Calculated properties

PET-OMat-S (machine-learned potential) gives Ga4As3P (P-43m) a volume of 23.1 Å³ per atom. DFT (PBE) gives the (010) surface of MnVP2 (Pmn21) (10.6 Å film) (remark: doubtful) a density of states within about 0.2 eV of the Fermi level of 0.834 states/eV per atom. MEAM (force field) gives the (001) surface of fcc Ir (Fm-3m) (15.3 Å film) a surface energy of 2.91 J/m². DFT (PBE) gives a freestanding sheet of MoO$_{8}$ReW$_{2}$ a work function of 4.92 eV.